Simulation summary

Q: What does HSE06 give for a Co(i) center in α-aluminium oxide (charge +1, spin 1, about S6 symmetry, nucleus: Al with 6 O at 1.84 to 2.01 Å and 1 Co at 2.18 Å, 2.18 Å from the atom with the most spin, mean of 2 alike) (remark: the isotropic part lacks core polarization)?
A: The isotropic ²⁷Al hyperfine coupling a is -17.9 MHz and the axial ²⁷Al hyperfine coupling b (A∥ = a + 2b) is 0.94 MHz.

Q: What does PBEsol on HSE06 geometries give for a Zr(Al)-Hf(Al) pair in wurtzite aluminium nitride [P63mc, hexagonal] (charge -1, spin 1/2, about Cs symmetry, nucleus: Al with 4 N at 1.85 to 1.90 Å, 4.12 Å from the atom with the most spin, mean of 2 alike) (remark: the isotropic part lacks core polarization)?
A: The isotropic ²⁷Al hyperfine coupling a is -1.82 MHz and the axial ²⁷Al hyperfine coupling b (A∥ = a + 2b) is 1.65 MHz.